Calculated properties

| compound | case | method | remark | result |
|---|---|---|---|---|
| SiH₃ adsorbed on the CH₃-precovered Si-terminated NbSi₂(101̄2) surface (7.8 CH₃/nm²) | 1.53 nm² cell | rev-vdW-DF2 | the surface itself rearranges; the layer rearranges into a higher form than its reference, and a lower one may exist; may include a further rebuilding of the surface | total net Bader charge summed over the adsorbate atoms -0.45 e; change in work function due to adsorption 0.06 eV; largest harmonic frequency of the adsorbed species 2051 cm⁻¹ |
| NH₂/GaN(0001), H on 3/4 of the outermost Ga atoms | coverage 0.95 per nm², intact | r2SCAN+rVV10 | the slab has an unscreened polarization field; at best metastable, as a reacted form is lower in r2SCAN+rVV10 | q_ads (Bader, net) -0.01 e; change in vacuum level on adsorption -0.74 eV; modulus of the adsorbate's Hirshfeld-projected spin magnetic moment 0.79 μB |
| Al(N(CH3)2)3 adsorbed on Al/Sc-terminated Al3Sc(111) precovered with 7.9 Br per nm² | 2.03 nm² cell | rev-vdW-DF2 | - | total net Bader charge summed over the adsorbate atoms 0.10 e; change in work function due to adsorption -0.25 eV; largest harmonic frequency of the adsorbed species 3008 cm⁻¹ |
| Pt(CH₃)₂(CO) adsorbed on the Pt (111) facet | - | rev-vdW-DF2 | - | total net Bader charge summed over the adsorbate atoms 0.13 e; work function change upon adsorption at one adsorbate per 1.29 nm² -0.44 eV; largest harmonic frequency of the adsorbed species 3058 cm⁻¹ |
| RuCl₂(CO)₃ adsorbed on Ru(0001) with an B precoverage of 23.6 nm⁻² | 1.02 nm² cell | rev-vdW-DF2 | the surface itself rearranges; the layer has a lower arrangement that the search missed; the search may have missed a lower arrangement of the layer | total net Bader charge summed over the adsorbate atoms -0.59 e; change in work function due to adsorption -0.47 eV; largest harmonic frequency of the adsorbed species 2060 cm⁻¹ |
| c-C(CH₃)N(CH₃)SiN(CH₃)/Ni(111) | - | rev-vdW-DF2 | - | total net Bader charge summed over the adsorbate atoms 0.01 e; work function change upon adsorption at one adsorbate per 0.85 nm² -1.41 eV; largest harmonic frequency of the adsorbed species 3034 cm⁻¹ |
| atomic F adsorbed on Rh(111) precovered with 11.9 Zn per nm² | 1.01 nm² cell | rev-vdW-DF2 | the surface itself rearranges; the layer rearranges into a higher form than its reference, and a lower one may exist | total net Bader charge summed over the adsorbate atoms -0.73 e; change in work function due to adsorption 0.15 eV; largest harmonic frequency of the adsorbed species 340 cm⁻¹ |
| H₂ on Al-terminated Al₃Ti(110) with 11.4 Cl atoms per nm² preadsorbed | 1.4 nm² cell | rev-vdW-DF2 | the surface itself rearranges; an adsorbed state may be short-lived; the layer has a lower arrangement that the search missed; may include a further rebuilding of the surface | total net Bader charge summed over the adsorbate atoms 0.00 e; change in work function due to adsorption 0.01 eV; largest harmonic frequency of the adsorbed species 4283 cm⁻¹ |
| atomic Cl adsorbed on Si-terminated Mo3Si(110) precovered with 8.9 C per nm² | 1.35 nm² cell | rev-vdW-DF2 | the surface itself rearranges; may include a further rebuilding of the surface | total net Bader charge summed over the adsorbate atoms -0.75 e; change in work function due to adsorption 0.30 eV; largest harmonic frequency of the adsorbed species 325 cm⁻¹ |
| SiH2Cl2 adsorbed on Si-terminated CoSi2(111) precovered with 2.7 Me-amd per nm² | 1.49 nm² cell, Me-amd: N,N'-dimethylacetamidinate | rev-vdW-DF2 | the layer has a lower arrangement that the search missed | total net Bader charge summed over the adsorbate atoms -0.12 e; change in work function due to adsorption 0.54 eV; largest harmonic frequency of the adsorbed species 2255 cm⁻¹ |
| RuCp2 adsorbed on graphite(0001) | coverage 0.77 per nm², intact | r2SCAN+rVV10 | - | q_ads (Bader, net) -0.01 e; adsorbate-induced work function change -0.03 eV |
| SiHCl₂ adsorbed on the Co/Si-terminated (100) surface of CoSi precovered with 0.6 iPr-dad per nm² | 1.56 nm² cell, iPr-dad: 1,4-diisopropyl-1,4-diazabutadiene | rev-vdW-DF2 | - | total net Bader charge summed over the adsorbate atoms -0.19 e; change in work function due to adsorption 0.16 eV; largest harmonic frequency of the adsorbed species 1687 cm⁻¹ |
| CH₃CH₂O adsorbed on Mo(110) with an Cl precoverage of 8.9 nm⁻² | 1.12 nm² cell | rev-vdW-DF2 | the layer rearranges into a higher form than its reference, and a lower one may exist | total net Bader charge summed over the adsorbate atoms -0.55 e; change in work function due to adsorption -0.49 eV; largest harmonic frequency of the adsorbed species 3063 cm⁻¹ |
| AlH(CH₃)₂ on Al-terminated RuAl(100) with 5.6 Cl atoms per nm² preadsorbed | 1.07 nm² cell | rev-vdW-DF2 | the search may have missed a lower arrangement of the layer | total net Bader charge summed over the adsorbate atoms -0.19 e; change in work function due to adsorption -0.57 eV; largest harmonic frequency of the adsorbed species 3014 cm⁻¹ |
| Si₂H₆* on Si-terminated C54-TiSi₂(111) precovered by F* at 15.4 nm⁻² | 1.36 nm² cell | rev-vdW-DF2 | the surface itself rearranges; the layer rearranges into a lower form than its reference; it may split as it lands; the layer has a lower arrangement that the search missed; may include a further rebuilding of the surface | total net Bader charge summed over the adsorbate atoms 0.04 e; change in work function due to adsorption -0.09 eV; largest harmonic frequency of the adsorbed species 2173 cm⁻¹ |
| Ir(CH₂CHCH₂)₃ adsorbed on Ir(111) with a precoverage of 5.0 CH₃C nm⁻² | 1.61 nm² cell | rev-vdW-DF2 | - | total net Bader charge summed over the adsorbate atoms -0.10 e; change in work function due to adsorption -0.35 eV; largest harmonic frequency of the adsorbed species 3102 cm⁻¹ |